Computed values

Calculations on the AgPt$_2$Te$_3$ (0001) surface (space group P$\bar{3}$m1) (t$_{film}$ = 15.5 Å) with MS-PBEl (remark: doubtful: it includes the strain energy of another functional's geometry) yield a surface energy of 0.08 J/m2. Calculations on Co$_4$Ge$_5$Hf$_6$Si (space group Cm) with r²SCAN yield a mean distance from Si to its 9 nearest neighbours of 2.583 Å and a mean distance from Ge to its 9 nearest neighbours of 2.681 Å. Calculations on the Ag$_2$In$_2$Sn (101) surface (space group P4/mbm) (t$_{film}$ = 9.1 Å) with r²SCAN (remark: doubtful) yield a density of states within about 0.2 eV of the Fermi level of 0.360 states/eV per atom. With HSE06, we obtain for Ga$_3$GeSr$_4$ (space group Pmm2) a density of states within about 0.4 eV of the Fermi level of 0.505 states/eV per atom. With HSE06, we obtain for phosphorus substituting for selenium in InNi$_3$Se$_2$Sn (space group R$\bar{3}$m) (1-in-8 replacement) a substitution energy of 0.17 eV. Calculations on HfIrNiZr (space group F$\bar{4}$3m) with HSE06 yield a volume of 16.9 Å³/atom. With r²SCAN, we obtain for the MgSnSr (100) surface (space group Pnma) (t$_{film}$ = 16.2 Å) a surface energy of 1.03 J/m2. With HSE12s, we obtain for the P$_2$ScZr (110) surface (space group P4/mmm) (t$_{film}$ = 10.5 Å) (remark: doubtful) a work function of 3.59 eV. Calculations on a neutral Cu interstitial in VF3 (space group Pm-3m) (32-atom cell) with PBEsol+DMFT yield a largest lasting moment of a d shell in the paramagnet of 2.931 μB and a largest instantaneous moment of a d shell of 2.999 μB. Calculations on Ir$_3$MoTi$_4$ (space group I4/mmm) with r²SCAN yield a density of states within about 0.4 eV of the Fermi level of 0.577 states/eV per atom. Calculations on Pd3Al (space group Pm-3m) with LAK yield a density of states within about 0.4 eV of the Fermi level of 0.663 states/eV per atom. Calculations on gallium substituting for germanium in Cu$_2$GeTe$_4$Zn (space group I$\bar{4}$) (1-in-5 replacement) with HSE06 (remark: doubtful: it includes the strain energy of another functional's geometry) yield a substitution energy of -0.65 eV. With GGA-PBEsol, we obtain for the (100) surface of Fr2NbSeBr5 (space group I4mm) (7.6 Å film) a surface energy of 0.09 J/m2. With optB88-vdW, we obtain for a neutral zirconium vacancy defect in Rh$_6$VZr (space group P4/mmm) (32-atom supercell, referenced to the pure elements) (remark: doubtful: it includes the strain energy of another functional's geometry) a formation energy of 4.84 eV. Calculations on Cu$_5$Ge (space group C2/m) with r²SCAN+SOC yield a density of states within about 0.2 eV of the Fermi level of 0.284 states/eV per atom. Calculations on hydrogen substituting for oxygen in Ba$_2$O$_6$SnZr (space group I4/mmm) (1-in-18 replacement) with r²SCAN yield a lattice constant a of 5.922 Å, a lattice constant c of 8.404 Å, a mean distance from the doped site to its 2 nearest neighbours of 2.195 Å and a change in volume per atom of 1.943 %. Calculations on a neutral calcium vacancy defect (site 2 of 2) in Ca$_3$MgO$_4$ (space group P4/mmm) (32-atom supercell, referenced to the pure elements) with HSE06 (remark: doubtful: it includes the strain energy of another functional's geometry) yield a formation energy of 9.54 eV. Calculations on Cu$_2$SiTe$_3$ (space group Fdd2) with HSE06 yield a calculated smallest direct gap of 0.820 eV. With r²SCAN+rVV10, we obtain for W2TiMoSe8 (space group Pmm2) a lattice constant a of 3.331 Å, a lattice constant b of 12.98 Å and a lattice constant c of 5.818 Å. Calculations on BiC$_3$Ti$_4$ (space group P6$_3$/mmc) with LDA (remark: doubtful: it includes the strain energy of another functional's geometry) yield a formation energy of -0.76 eV/atom. With HSE06+D3, we obtain for a nanosheet of Cl$_2$GeY$_2$ (space group R$\bar{3}$m) (1-layer slab) a calculated band gap of 0.60 eV. With GGA-PBEsol, we obtain for neutral interstitial hydrogen in Br$_6$CdSbTl (space group P312) (27-atom supercell, referenced to the pure elements) a formation energy of 1.62 eV. Calculations on As$_5$P$_3$ (space group P1) with r²SCAN+D3(BJ) yield a shear modulus (Hill average) of 20.22 GPa, a Young's modulus (Hill average) of 50.38 GPa, an energy of mixing from P and As in the Cmce structure of 36.23 meV/atom and a Poisson's ratio (Hill average) of 0.246. Calculations on AlInN$_3$Y (space group P2$_1$) with HSE06 yield a lattice constant a of 6.046 Å, a lattice constant b of 5.333 Å and a lattice constant c of 6.053 Å.